Q: What does DFT-r2SCAN give for the dilute limit of Mg doping in SrNi2P2 (I4/mmm, No. 139) (remark: it replaces Ni)?
A: The enthalpy of dissolution per solute atom at saturation is 1.22 eV and the change in volume on solute incorporation is 7.4 Å³ per solute atom.

Task: estimate the DFT-r2SCAN result for the dilute limit of Cu doping in Mn2Al3 (P4132, No. 213) (remark: it replaces Al).
Answer: enthalpy of dissolution per solute atom at saturation 0.15 eV and change in volume on solute incorporation -3.7 Å³ per solute atom

Task: estimate the DFT-r2SCAN result for the dilute limit of Ag doping in Ni2Ge (dinickel germanide) (Pnma, No. 62) (remark: it replaces Ge).
Answer: enthalpy of dissolution per solute atom at saturation 1.11 eV and change in volume on solute incorporation 3.7 Å³ per solute atom

Task: estimate the DFT-r2SCAN result for the dilute limit of Al doping in ZrCoGa (P-62m, No. 189) (remark: it replaces Ga).
Answer: enthalpy of dissolution per solute atom at saturation 0.36 eV and change in volume on solute incorporation 0.8 Å³ per solute atom

Q: What does DFT-r2SCAN give for the dilute limit of Al doping in anti-ThCr2Si2-type Gd2BiO2 (remark: it replaces Gd)?
A: The enthalpy of dissolution per solute atom at saturation is 0.91 eV and the change in volume on solute incorporation is -7.5 Å³ per solute atom.

Q: What does DFT-r2SCAN give for a dilute Al solute in SrRh2Ga2 (Fddd) (remark: it replaces Ga)?
A: The enthalpy of dissolution per solute atom at saturation is 0.47 eV and the change in volume on solute incorporation is 0.1 Å³ per solute atom.

Task: estimate the DFT-r2SCAN result for the dilute limit of W doping in η2-CuAl (remark: it replaces Cu).
Answer: enthalpy of dissolution per solute atom at saturation 1.54 eV and change in volume on solute incorporation 9.4 Å³ per solute atom

Q: What does DFT-r2SCAN give for a dilute La dopant on a Pd site (La(Pd)) in Pd4S (tetrapalladium sulfide) (P-421c, No. 114)?
A: The enthalpy of dissolution per solute atom at saturation is 2.01 eV and the change in volume on solute incorporation is 17.5 Å³ per solute atom.

Task: estimate the DFT-r2SCAN result for the dilute limit of Au doping in ordered Sn0.75Ge0.25 (P-4m2, No. 115) (remark: it replaces Ge).
Answer: enthalpy of dissolution per solute atom at saturation 0.70 eV and change in volume on solute incorporation -0.2 Å³ per solute atom

Q: What does DFT-r2SCAN give for the dilute limit of As doping in C40 tantalum digermanide (remark: it replaces Ge)?
A: The enthalpy of dissolution per solute atom at saturation is 0.68 eV and the change in volume on solute incorporation is 0.7 Å³ per solute atom.

Task: estimate the DFT-r2SCAN result for a dilute Sb solute in ZrCuGe2 (P4/nmm) (remark: it replaces Ge).
Answer: enthalpy of dissolution per solute atom at saturation 0.02 eV and change in volume on solute incorporation 7.6 Å³ per solute atom

Task: estimate the DFT-r2SCAN result for a dilute Cu solute in MnP-type NiSi (Pnma) (remark: it replaces Ni).
Answer: enthalpy of dissolution per solute atom at saturation 0.59 eV and change in volume on solute incorporation 2.3 Å³ per solute atom

Task: estimate the DFT-r2SCAN result for the dilute limit of Co doping in Ni3Sn4 (C2/m, No. 12) (remark: it replaces Ni).
Answer: enthalpy of dissolution per solute atom at saturation 0.24 eV and change in volume on solute incorporation -0.8 Å³ per solute atom

Task: estimate the DFT-r2SCAN result for a dilute B solute on Si's site in α-ZrSi (Pnma).
Answer: enthalpy of dissolution per solute atom at saturation 0.93 eV and change in volume on solute incorporation -8.2 Å³ per solute atom

Q: What does DFT-r2SCAN give for a dilute Mn solute in Rh2Al5 (P63/mmc) (remark: it replaces Rh)?
A: The enthalpy of dissolution per solute atom at saturation is 0.41 eV, the change in volume on solute incorporation is -0.9 Å³ per solute atom and the μ_solute is 2.4 μB.

Task: estimate the DFT-r2SCAN result for a dilute Sr solute in BaAu2 (P6/mmm) (remark: it replaces Ba).
Answer: enthalpy of dissolution per solute atom at saturation 0.10 eV and change in volume on solute incorporation -7.3 Å³ per solute atom

Q: What does DFT-r2SCAN give for the dilute limit of Fe doping in Zr4CuP (P4/mcc, No. 124) (remark: it replaces P)?
A: The enthalpy of dissolution per solute atom at saturation is -0.40 eV, the change in volume on solute incorporation is 3.1 Å³ per solute atom and the μ_solute is 1.9 μB.

Task: estimate the DFT-r2SCAN result for a dilute Ti solute on Zr's site in rock-salt ZrN (Fm-3m).
Answer: enthalpy of dissolution per solute atom at saturation 0.42 eV, change in volume on solute incorporation -4.4 Å³ per solute atom and vacancy–solute binding energy at the most strongly binding neighbor site 0.12 eV

Task: estimate the DFT-r2SCAN result for the dilute limit of Sr doping in Co3Ru (P-6m2, No. 187) (remark: it replaces Co).
Answer: enthalpy of dissolution per solute atom at saturation 3.65 eV and change in volume on solute incorporation 21.1 Å³ per solute atom

Task: estimate the DFT-r2SCAN result for the dilute limit of Si doping in η-trimanganese dinitride (remark: it replaces Mn).
Answer: enthalpy of dissolution per solute atom at saturation 2.32 eV and change in volume on solute incorporation -0.7 Å³ per solute atom

Q: What does DFT-r2SCAN give for the dilute limit of Cu doping in Hf3Al3C5 (P63/mmc, No. 194) (remark: it replaces Al)?
A: The enthalpy of dissolution per solute atom at saturation is 1.27 eV and the change in volume on solute incorporation is -0.9 Å³ per solute atom.

Task: estimate the DFT-r2SCAN result for the dilute limit of Cu doping in D024 TiPd3 (P63/mmc, No. 194) (remark: it replaces Ti).
Answer: enthalpy of dissolution per solute atom at saturation -0.48 eV and change in volume on solute incorporation -2.0 Å³ per solute atom

Task: estimate the DFT-r2SCAN result for the dilute limit of La doping in TiBi2 (Fddd, No. 70) (remark: it replaces Ti).
Answer: enthalpy of dissolution per solute atom at saturation 2.08 eV and change in volume on solute incorporation 30.6 Å³ per solute atom

Task: estimate the DFT-r2SCAN result for a dilute B solute on Si's site in Ti2Ge3Si (Pmma).
Answer: enthalpy of dissolution per solute atom at saturation 2.07 eV and change in volume on solute incorporation -8.4 Å³ per solute atom

Q: What does DFT-r2SCAN give for the dilute limit of Sn doping in monoclinic Nb6C5 (remark: it replaces Nb)?
A: The enthalpy of dissolution per solute atom at saturation is 4.14 eV and the change in volume on solute incorporation is 2.2 Å³ per solute atom.

Q: What does DFT-r2SCAN give for the dilute limit of Te doping in TaRu3 (P-6m2, No. 187) (remark: it replaces Ta)?
A: The enthalpy of dissolution per solute atom at saturation is 0.29 eV and the change in volume on solute incorporation is 2.4 Å³ per solute atom.

Task: estimate the DFT-r2SCAN result for a dilute Si solute in ZrTi3N4 (Pm-3m) (remark: it replaces Zr).
Answer: enthalpy of dissolution per solute atom at saturation 1.47 eV and change in volume on solute incorporation -11.2 Å³ per solute atom

Task: estimate the r²SCAN+rVV10 result for the dilute limit of Co doping in romarchite (tin(II) oxide) (remark: it replaces Sn).
Answer: enthalpy of dissolution per solute atom at saturation 1.34 eV, change in volume on solute incorporation -2.8 Å³ per solute atom and μ_solute 2.5 μB

Q: What does DFT-r2SCAN give for a dilute Au solute in Ti2GaC MAX phase (P63/mmc) (remark: it replaces Ga)?
A: The enthalpy of dissolution per solute atom at saturation is 0.44 eV and the change in volume on solute incorporation is 0.6 Å³ per solute atom.

Q: What does DFT-r2SCAN give for the dilute limit of Ba doping in La2BiO2 (I4/mmm, No. 139) (remark: it replaces La)?
A: The enthalpy of dissolution per solute atom at saturation is 0.17 eV and the change in volume on solute incorporation is 16.4 Å³ per solute atom.

Q: What does DFT-r2SCAN give for the dilute limit of Zr doping in Nb5GaSn2 (I4/mcm, No. 140) (remark: it replaces Nb)?
A: The enthalpy of dissolution per solute atom at saturation is 0.26 eV and the change in volume on solute incorporation is 4.6 Å³ per solute atom.

Task: estimate the DFT-r2SCAN result for the dilute limit of Ru doping in L12 scandium trialuminide (remark: it replaces Al).
Answer: enthalpy of dissolution per solute atom at saturation 0.78 eV and change in volume on solute incorporation -2.7 Å³ per solute atom